| Compound | Space group | Functional | Bulk modulus [GPa] |
|---|---|---|---|
| Hf2NbCN2 | I4/mmm, No. 139 | PET-OMAD-S (machine-learned potential) | 264 |
| Yb2BiTe | R-3m, No. 166 | SevenNet-l3i5 (machine-learned potential) | 32 |
| CaLa2SiO6 | R-3 | PBEsol | 154 |
| Pb4Si3C | P3m1, No. 156 | PET-OMAD-S (machine-learned potential) | 50 |